When monoclinic Sc2TaNbO8 (P2) is calculated with DFT-HSE06, the strong-absorption onset (α = 10 μm⁻¹) is 5.337 eV, the R at 589 nm is 13.71 %, the refractive index n (λ = 589 nm) is 2.176, the extinction coefficient at 589 nm is 0.000, the refractive index n (λ = 193 nm) is 2.904 and the extinction coefficient at 193 nm is 0.976. When a (1 0 0)-oriented surface of orthorhombic TiRh5 (Cmmm) (3.8 Å film) is calculated with DFT-r2SCAN, the density of electronic states g(E) within roughly 0.2 eV on either side of the Fermi level is 1.690 states/eV per atom. When a neutral tin antisite on the zirconium site (15-fold site) in monoclinic Zr5AlSn2 (C2/c) (32-atom cell) is calculated with DFT-r2SCAN, the density of electronic states g(E) within roughly 0.4 eV on either side of the Fermi level is 0.763 states/eV per atom. We ran HISS on a (1 1 0)-oriented surface of monoclinic Pt2Ni8Ga (C2/m) (6.9 Å film) (remark: doubtful: it includes the strain energy of another functional's geometry) and found that its surface energy γ is 1.51 J/m².